Computed values

1. KPb₂BiO₆ (space group C2/m): HSE06 calculated E_gap 2.3 eV
2. zinc-blende CuCl (space group F4̄3m): DD-r²SCANH with spin-orbit coupling calculated E_gap 3.0 eV [experiment: band gap = 3.39 eV (γ)]
3. ZrCuSiAs (space group P4/nmm): PBEsol calculated E_gap 0.0 eV
4. LiAlH₄ (space group Pnc2): HSE06 calculated E_gap 4.6 eV